B1 ScN, +1.5% shear deformation between [001] and [110] by PBE → ⟨dNN⟩ 2.259 Å, smallest first-neighbour distance of nitrogen 2.259 Å, longest N–neighbour distance in the first coordination sphere 2.259 Å
LiZrPt2 (Fm-3m), at 4 GPa by PBEsol → lowest optical-branch frequency at the BZ center (negative for an imaginary mode) 101.3 cm-1
Ga4O3 (P2_1/m) by PBE+D3(BJ) → formation enthalpy -1.10 eV/atom
ZrNbCN (P4/mmm), under biaxial strain of +3.6% in the (001) plane by PBEsol (remark: without LO-TO splitting) → top zone-centre optical mode 639 cm-1
Pt2AgZn (P4/mmm) by r²SCAN (remark: without LO-TO splitting) → top zone-centre optical mode 214 cm-1
Y2PCl3 (P4/mmm), under biaxial strain of -1.5% in the (100) plane by PBEsol → average volume per atom 25.3 A^3/atom
LaTiGa4 (P6/mmm) by PET-OMat-S (machine-learned potential) (remark: without LO-TO splitting) → top zone-centre optical mode 218 cm-1
cinnabar CdTe (P3_221), at the lattice parameters of HgTe by r²SCAN (remark: doubtful) → VRH shear modulus G 17.48 GPa, polycrystalline Young's modulus (Hill) 45.53 GPa, elastic stiffness c11 58.10 GPa, elastic stiffness c12 22.97 GPa, elastic stiffness c13 30.05 GPa, elastic stiffness c33 64.82 GPa; vs expt.: unstrained CdTe (F-43m): shear modulus = 14.2 GPa; unstrained CdTe (zincblende, F-43m): Young's modulus = 37 GPa
ScBAs2 (Cm) by PBE → crystallographic density Dx 4.868 g cm⁻³, ⟨dNN⟩ 2.241 Å, a-axis lattice constant 15.41 Å, length of lattice vector b 3.456 Å, length of lattice vector c 8.255 Å, β (conventional cell) 106.8 degrees
hollandite-type KIr4O8 (I4/m), under biaxial strain of -1% in the (001) plane by PBE → ΔE vs. the undeformed cell 1.715 meV/atom, mean in-plane stress (negative in compression) -2.135 GPa
A15 Mo3Ga (Pm-3n), at 3 GPa by PBE → a-axis lattice constant 4.943 Å, crystallographic density Dx 9.832 g cm⁻³, ⟨dNN⟩ 2.545 Å, smallest first-neighbour distance of gallium 2.763 Å, longest Ga–neighbour distance in the first coordination sphere 2.763 Å, volume strain εV -1.279 %; vs expt.: Mo3Ga (β-W type, Pm-3n) at ambient pressure: a = 4.943 Å
Ba4SrZr5O15 (Cmmm) by BLYP (remark: doubtful: it includes the strain energy of another functional's geometry) → formation enthalpy -3.54 eV/atom
Li2BaMgP2O8 (P-3m1) by SevenNet-0+D3(BJ) (machine-learned potential) → average volume per atom 12.0 A^3/atom
In4AlP5 (R3m), under biaxial strain of +2.4% in the (10-10) plane by PBE → average volume per atom 26.0 A^3/atom
Sn3SiO8 (Immm), +0.75% biaxial strain in the (001) plane by PBEsol → longest O–neighbour distance in the first coordination sphere 2.067 Å, strain perpendicular to the (001) plane -0.359 %
Hf2Pt2Se3S5, sheet, under an in-plane biaxial strain of +1.5% by PBE → E_vac − E_CBM 4.70 eV
WAsBr, sheet by PBEsol (remark: doubtful) → N(E) within ~0.2 eV of EF 0.223 states/eV per atom
Ga2PSb (R-3m), at the lattice parameters of In2PSb by PBEsol → N(E) within ~0.2 eV of EF 0.522 states/eV per atom, mean carrier speed at the Fermi energy 8.035 10⁵ m/s
ZrSnS4 (P-4m2) by PET-MAD-S 1.6 (machine-learned potential) → formation enthalpy -0.93 eV/atom
Pt2CdSe3 (P-3m1) by r²SCAN (remark: doubtful: it includes the strain energy of another functional's geometry) → formation enthalpy -0.49 eV/atom
trigonal Te (P3_121), under biaxial strain of +1.6% in the (0001) plane by PBE+D3 (remark: doubtful: the gap is so narrow that the bands may be crossed or inverted) → calculated energy band gap 0.11 eV; vs expt.: unstrained Te (P3121): band gap = 0.33 eV
YLuAl2O6 (P-3m1), at a pressure of 5 GPa by PBE → average volume per atom 11.5 A^3/atom
HgCuAs (P4/nmm), at 1.5 GPa by PET-MAD-S 1.6 (machine-learned potential) → average volume per atom 18.1 A^3/atom
BaSrZr2O6 (Pmm2) by HSE06@PBE → calculated energy band gap 5.16 eV
wurtzite ZnS (P63mc), -0.5% biaxial strain in the (0001) plane by PBE → lowest optical-branch frequency at the BZ center (negative for an imaginary mode) 67.51 cm-1, mean electronic dielectric constant ε∞ 5.845; vs expt.: unstrained ZnS (phase not stated): electronic permittivity = 5
HfZrO4 (P2_1/m) by PBE → me* 0.88 m0
KLaRu2O6 (Amm2), +1.5% biaxial strain in the (001) plane by MACE-MPA-0+D3(BJ) (machine-learned potential) → lowest optical-branch frequency at the BZ center (negative for an imaginary mode) 91.09 cm-1
Zn5Se4Te (I-4m2) by AM05 → me* 0.10 m0
KLaTi2O6 (Fm-3m) by RPBE (remark: doubtful: it includes the strain energy of another functional's geometry) → total energy minus that of the P4/mmm configuration in which 33% of pairs are unlike 55.84 meV/atom
WSe2, sheet, under an in-plane biaxial strain of +3% by PBE → E_vac − E_CBM 4.02 eV
BiSbSe3, sheet by PBE (remark: without LO-TO splitting) → top zone-centre optical mode 195 cm-1
ZrSi (Fm-3m), at the lattice parameters of ZrAs by rVV10 → elastic stiffness c44 24.10 GPa